formula	symmetry	system	functional	remark	electronic DOS in a window of about ±0.2 eV centered on the Fermi energy [states/eV per atom]
YbNiAl(10$\bar{1}$0) surface	P$\bar{6}$2m	17.1 Å thick film	BEEF-vdW	doubtful	0.553